compound  space group  system  functional  remark  result
V-Au compound VAu₄  I4/m, tetragonal  neutral Au vacancy (Vac_Au), Au-rich  DFT (r2SCAN)  -  E_form 0.86 eV
La-Pd-Au-Sn compound La₂Pd₃AuSn₄  P4̄m2, tetragonal  (001) slab, Pd termination above 2 Sn and, on the other side, La termination above Sn  DFT (r2SCAN)  -  average surface energy 1.15 J/m2; tensile surface stress averaged over both faces and all in-plane directions -0.1 N/m
Gd-Au-Sn compound GdAuSn  P6₃mc, hexagonal  (101̄0) slab, half a layer of Gd termination above AuSn  DFT (r2SCAN)  -  μ_loc (topmost Gd atoms) 7.13 μB
bixbyite indium sesquioxide  -  Ca-on-In substitution (Ca_In)  hybrid DFT (HSE06)  the host may rearrange around Ca_In(+1)  total magnetisation (charge state +1) 2 μB
monoclinic hafnium dioxide  -  La–W defect pair (La_Hf–W_Hf)  hybrid DFT (HSE06)  some electrons of La_Hf–W_Hf(-4) may be the host's own  total magnetisation (charge state -4) 1 μB
hexagonal Mn₃Ge  -  Zr in dilute solid solution  DFT (r2SCAN)  it replaces Mn; with a chemical potential of -0.05 eV for the replaced atom  enthalpy of solution from the pure element -0.05 eV
Ca₀.₅Y₀.₅Mn₂Ge₂  I4/mmm, tetragonal  random-alloy phase  DFT (r2SCAN)  -  formation enthalpy -0.55 eV per atom
BaLaAuTeSe2  Cmcm  V on La's site  hybrid DFT (HSE06)  -  acceptor ionization energy (0/-) 0.43 eV; E_c − ε(0/-) 1.33 eV
Cu₂Ga₂SeS₃  C2, monoclinic  Cr-on-Cu substitution (Cr_Cu)  r²SCAN with HSE06 band edges  -  300 K emission peak width (FWHM) for capture of a CBM electron by the +1 charge state 0.23 eV
SmRu2Ge2  I4/mmm  (101) surface, ending in half a plane of Sm over Ru  DFT (r2SCAN)  -  azimuthally averaged tensile surface stress 0.5 N/m
silver indium aluminum selenide (Ag₂InAlSe₄)  I4̄, tetragonal  (101) slab, Ag termination above Se, from the bulk band edges  r²SCAN+rVV10  -  VBM depth below vacuum 5.67 eV
copper gallium aluminum telluride (Cu₂GaAlTe₄)  I4̄2m, tetragonal  (001) slab, half a layer of Cu termination above 2 Te, from the bulk band edges  hybrid DFT (HSE06)  -  electron affinity χ 3.80 eV
barium zirconium titanium oxide (Ba₈ZrTi₇O₂₄)  I4mm, tetragonal  neutral Ti vacancy (V_Ti), site 4b at 0 0.5 0.38, Ti-rich  DFT (r2SCAN)  -  formation energy of the unrelaxed defect 17.01 eV; total magnetic moment change ΔM 2 μB
LaV₀.₅Y₀.₅O₃  Pnma, orthorhombic  random-alloy phase  r²SCAN+U  -  mean absolute spin magnetic moment within V atomic spheres 1.50 μB
CuAu-ordered InAlAs₂  P4̄m2, tetragonal  -  r²SCAN+rVV10  -  computed smallest valence-to-conduction band separation at the same k-point 1.24 eV
ScAlCO  P6₃mc, hexagonal  Al vacancy (V_Al)  hybrid DFT (HSE06)  further charges may be stable  ε(3+/+) − E_v 1.06 eV; E_c − ε(3+/+) 1.12 eV; ε(+/2-) − E_v 1.15 eV; E_c − ε(+/2-) 1.03 eV; ε(2-/3-) − E_v 1.46 eV; E_c − ε(2-/3-) 0.72 eV
Nd-Cr-Al compound NdCr₄Al₈  I4/mmm, tetragonal  (110) slab, half a layer of Cr termination above 2 Al  DFT (r2SCAN)  -  Δz of surface Cr (positive away from the slab center) -0.12 Å
Mo0.25V0.75O2  P42/mnm  random alloy  r²SCAN+U  -  mixing energy 10.2 meV atom⁻¹; mixing enthalpy interaction parameter 0.164 eV per shared site; net spin magnetization 0.42 μ_B/atom; density ρ 5.07 g/cm³; excess volume relative to Vegard's law 0.1 %
scandium carbide (Sc₄C₃)  I4̄3d, cubic  N-on-C substitution (N_C)  DD-RSH-CAM  further charges may be stable  ε(+/0) − E_v 0.86 eV; donor ionization energy (+/0) 0.00 eV
stannite Cu₂CdGeTe₄  -  (110) slab, CdGeTe₂ termination above Te, from the bulk band edges  r²SCAN+rVV10  -  VBM depth below vacuum 5.16 eV
Zn₃(AsO₄)₂ (zinc orthoarsenate)  P2₁/c, monoclinic  N-on-O substitution (N_O), site 4e at 0.18 0.63 0.75, in the growth that favours it most  r²SCAN with HSE06 band edges  -  defect formation energy at the valence band maximum (q = 0) 3.73 eV; defect formation energy at the valence band maximum (q = -1) 6.24 eV
MgHgCd2S4  I-42m  Cd on Mg's site, in the growth that favours it most  r²SCAN+rVV10 with HSE06 band edges  -  midgap formation energy -0.05 eV
β-silicon nitride  -  Al–Mg defect pair (Al_Si–Mg_Si)  hybrid DFT (HSE06)  -  association energy for E_F at midgap (energy released on pairing) -1.45 eV; association energy for E_F at the CBM (energy released on pairing) -1.45 eV; association energy for neutral defects (energy released on pairing) 0.47 eV
niobium nickel phosphide (NbNiP₂)  Pnma, orthorhombic  (101) slab, NiP termination above Ni  DFT (r2SCAN)  -  azimuthally averaged tensile surface stress 1.8 N/m
BiSb₃Se₆  P2₁/m, monoclinic  Pb-on-Bi substitution (Pb_Bi)  DD-RSH-CAM  further charges may be stable  ε(+/-) − E_v 0.01 eV; E_c − ε(+/-) 0.75 eV
alpha-quartz silicon dioxide  P3₂21, trigonal  As–B defect pair (As_Si–B_Si)  DFT (r2SCAN)  -  ε(+/0) − E_v 0.14 eV
Ca-Mg-In compound Ca₅MgIn₆  Immm, orthorhombic  (001) slab, Ca termination above CaIn₂  DFT (r2SCAN)  -  Δz of surface Ca (positive away from the slab center) -0.04 Å
Hf3TiO8  I-42m  self-trapped hole  DFT (r2SCAN)  -  trapping energy 0.51 eV; level energy relative to the VBM (E − E_VBM) 1.71 eV; lattice deformation energy 1.20 eV; migration barrier 0.27 eV
silver chromium sulfide (AgCr₂S₄)  Fd3̄m, cubic  (110) slab, AgCrS₂ termination above S and, on the other side, S termination above Cr  DFT (r2SCAN)  -  average surface energy 0.78 J/m2; tensile surface stress averaged over both faces and all in-plane directions 0.7 N/m
La₂TeF₄  R3̄m, rhombohedral  (101̄1) slab, F termination above La  DFT (r2SCAN)  -  Δz of surface F (positive away from the slab center) -0.11 Å
AgCu₂SbS₄  I4̄2m, tetragonal  W-on-Sb substitution (W_Sb), in the growth that favours it most  r²SCAN with HSE06 band edges  -  midgap formation energy 0.76 eV
holmium chromium boride (Ho₃CrB₇)  Cmcm, orthorhombic  (100) slab, Ho₃CrB₇ termination above Ho₃CrB₇  DFT (r2SCAN)  4f moments left out  μ_loc (topmost Cr atoms) 2.60 μB